DFT (r2SCAN) run on BaMgGeO4 (P6_3) finished: magnetic moment per atom = 0.0 Bohr magnetons per atom
DFT (r2SCAN) run on MgMnSi (P4/nmm) finished: magnetic moment per atom = 0.0 Bohr magnetons per atom
DFT (r2SCAN) run on HfOsP (P-62m) finished: magnetic moment per atom = 0.0 Bohr magnetons per atom
DFT (r2SCAN) run on MnNiZn (I4mm) finished: magnetic moment per atom = 1.4 Bohr magnetons per atom